DFT results

| compound | space group | method | formation energy [eV/atom] |
|---|---|---|---|
| gold(I) sulfide | Pn-3m | PBE | -0.09 |